First-principles data

With rev-vdW-DF2, we obtain for the band of the bend of OH bonded to Si (the 3rd highest in wavenumber of 3 such; 3 modes per cell) at the reacting site before the step Hf-O-H* + ZrCl4 → Hf-O-ZrCl3* + HCl (earlier: HfCl4 binds at O-H and loses Cl as HCl, then H2O replaces the grafted group's Cl with OH, releasing HCl (three times)) on α-cristobalite SiO2(101) slab bearing 4.9 single silanols (≡Si-OH) per square nanometer of surface (A_cell = 1.6 nm²) (remark: not checked against measurements; less sure, as it couples to atoms that were held) an infrared intensity per cell for polarization perpendicular to the surface of 77 km/mol. With rev-vdW-DF2, we obtain for the band of the rock of SiH2 bonded to C and Ge (mixed with the rock of CH3 bonded to Si; one mode per cell) at the reacting site after the step SiH3CH3(g) → SiH2CH3* + H* (at the two atoms of one dimer (bare Si and bare Ge)) on clean 2×1-reconstructed Si(001) surface (A_cell = 2.4 nm²) (remark: not checked against measurements; the product may have lower forms) an infrared intensity per cell for polarization perpendicular to the surface of 1.2 km/mol. Calculations on the band of the umbrella of CH3 bonded to N (mixed with the antisymmetric deformation of CH3 bonded to Si; 2 modes per cell) at the reacting site after the step N-H* + SiMe3(NMe2) → N-SiMe2(NMe2)* + CH4 on β-Si3N4(0001) covered with NH2 (6.0 nm⁻²) and NH (6.0 nm⁻²) (A_cell = 1.5 nm²) with r2SCAN+rVV10 (remark: not checked against measurements; the product may have lower forms) yield an infrared intensity per cell for polarization perpendicular to the surface of 1.2 km/mol.